Computed values

DFT-r2SCAN run on BiCa2O6Sc [R-3] finished: lowest q = 0 optical phonon frequency ν_opt (minus sign if imaginary) = 73.01 cm⁻¹, average electronic part of the relative permittivity = 4.367, mean long-wavelength refractive index = 2.090, birefringence n∥ − n⊥ relative to the optic axis = 0.012
PET-MAD-S 1.6 (machine-learned potential) run on Ge2HfNbTa2 [Cmcm] finished: lowest q = 0 optical phonon frequency ν_opt (minus sign if imaginary) = -54.72 cm⁻¹
DFT (LDA) run on BaLi2Pd [R-3m], lattice parameters set to BaPdAg2 values finished: lowest q = 0 optical phonon frequency ν_opt (minus sign if imaginary) = -25.30 cm⁻¹
rVV10 run on I [P2/c], -2% (001) biaxial strain finished: lowest q = 0 optical phonon frequency ν_opt (minus sign if imaginary) = 25.34 cm⁻¹
DFT-r2SCAN run on Bi2Te2O7 [C2/m], +1% uniaxial strain along [100] finished: lowest q = 0 optical phonon frequency ν_opt (minus sign if imaginary) = -61.80 cm⁻¹, average electronic part of the relative permittivity = 4.730, mean long-wavelength refractive index = 2.175
DFT-r2SCAN run on Au2InY3 [P4/mmm], -2% (100) biaxial strain finished: lowest q = 0 optical phonon frequency ν_opt (minus sign if imaginary) = 44.08 cm⁻¹
DFT-PBEsol run on ZnO [P63mc] finished: lowest q = 0 optical phonon frequency ν_opt (minus sign if imaginary) = 30.05 cm⁻¹
rVV10 run on Ga4Te3Se [Pm], +3% shear strain between [100] and [010] finished: lowest q = 0 optical phonon frequency ν_opt (minus sign if imaginary) = 44.94 cm⁻¹